Calculated properties

We ran PET-MAD-S 1.6 (machine-learned potential) on Sn3Si6C in Cm and found that its polycrystalline shear modulus in the Voigt-Reuss-Hill approximation is 46.98 GPa, its VRH Young's modulus is 117.7 GPa, its highest zone-center phonon frequency of the computed cell is 576.7 cm⁻¹, its VRH Poisson's ratio is 0.253, its hardness (Vickers, empirical estimate) is 7.093 GPa and its polycrystalline P-wave velocity is 5.904 km s⁻¹.
When B3AlP3As in Amm2 (at 1.5 GPa) is calculated with HSE12, the theoretical energy gap is 0.76 eV.